A (100)-oriented surface of PdK2S2 (Immm) (7.2 Å film) was studied in HSE, where its calculated energy band gap equals 1.19 eV.
The (101) surface of ReCr2O6 (P42/mnm) (8.0 Å film) was studied in r²SCAN, where its calculated energy band gap equals 0.48 eV.
A (110)-oriented surface of Ga2MoTi3 (P4/mmm) (4.5 Å film) was studied in GGA-PBEsol, where its calculated energy band gap equals 0.00 eV.
Rh3Ta2 (Fdd2) was studied in HSE12s, where its calculated energy band gap equals 0.00 eV.
Within HSE, a (100)-oriented surface of CoIr3 (I4/mmm) (7.5 Å film) is found to have a calculated energy band gap of 0.00 eV.
A (010)-oriented surface of SrSbS2I (P21/m) (10.5 Å film) was studied in GGA-PBEsol, where its calculated energy band gap equals 1.80 eV.
Within HISS, the (101) surface of Sr5AgZn4 (P4/mmm) (7.5 Å film) is found to have a calculated energy band gap of 0.00 eV.
Within HISS, the (010) surface of Ta2Nb7 (C2/m) (9.3 Å film) is found to have a calculated energy band gap of 0.00 eV.
Within r²SCAN, a (010)-oriented surface of Al5Co6Ge (Cmmm) (18.0 Å film) is found to have a calculated energy band gap of 0.00 eV.
Within N12, In2CuNi2 (P-3m1) is found to have a calculated energy band gap of 0.00 eV.
A (101)-oriented surface of TiMg (P4/nmm) (8.2 Å film) was studied in HSE, where its calculated energy band gap equals 0.00 eV.
ordered Cs0.5Li0.5I (P4/nmm) was studied in HSE, where its calculated energy band gap equals 4.45 eV.
The (010) surface of Ba4Ag2O (P21/m) (11.7 Å film) was studied in HSE, where its calculated energy band gap equals 0.00 eV.
Within HISS, SnPbPo2 (R-3m) is found to have a calculated energy band gap of 0.32 eV.
Within HSE12, a (101)-oriented surface of CuAg9 (P4/m) (13.5 Å film) is found to have a calculated energy band gap of 0.00 eV.
RhW (P-1) was studied in HSE, where its calculated energy band gap equals 0.00 eV. In the lab, RhW (phase not stated) shows a band gap of 0 eV (a metal, no gap).
Ag5Pt3 (P4/mmm) was studied in HSE, where its calculated energy band gap equals 0.00 eV.
Within HSE, Pb3CaGe2O8 (C2) is found to have a calculated energy band gap of 4.02 eV.
A (100)-oriented surface of PtV7 (I4/mmm) (6.3 Å film) was studied in HSE, where its calculated energy band gap equals 0.00 eV.
GaSn2CuO4 (C2/m) was studied in mBEEF, where its calculated energy band gap equals 1.37 eV.
A (100)-oriented surface of InAg8 (I4/mmm) (8.7 Å film) was studied in r2SCAN+D3(BJ)-ATM, where its calculated energy band gap equals 0.00 eV.
Rb6Te5Se (P31m) was studied in PBEsol+D3(BJ), where its calculated energy band gap equals 0.46 eV.
Within r2SCAN+SOC, Ru3Ti2Sb2 (R3m) is found to have a calculated energy band gap of 0.54 eV.
ZnCrZr2 (P4/mmm) was studied in HSE, where its calculated energy band gap equals 0.00 eV.
Within HISS, a (11-20)-oriented surface of CuLa2Si (R3m) (8.4 Å film) is found to have a calculated energy band gap of 0.00 eV.
A (11-20)-oriented surface of ordered Sn0.2Ge0.8S0.8Te0.2 (R3m) (7.8 Å film) was studied in GGA-PBEsol, where its calculated energy band gap equals 0.81 eV.
A freestanding sheet of Sc2S3 (scandium(III) sulfide) (P-3m1) (1 layer) was studied in GGA-PBEsol, where its calculated energy band gap equals 1.94 eV. Measurements on bulk Sc2S3 (Fddd) find a band gap of 2.8 eV.
Within HSE, a (100)-oriented surface of Cu5Mg (C2/m) (3.9 Å film) is found to have a calculated energy band gap of 0.00 eV.
Within HSE, a (100)-oriented surface of ordered Si1.5Ge0.5C (Pmn21) (6.2 Å film) is found to have a calculated energy band gap of 0.73 eV.
A (110) slab of Zn4Ca5Ge (about 10 Å thick (on the ordered crystal's own axes), with Mg for the outermost Ca) was studied in HSE, where its calculated energy band gap equals 0.00 eV.
Within GGA-PBEsol, Ag3K3SbAs (R3m) is found to have a calculated energy band gap of 1.08 eV.
Within GW (G0W0@r2SCAN), SnSeTe (C2) is found to have a calculated energy band gap of 0.91 eV.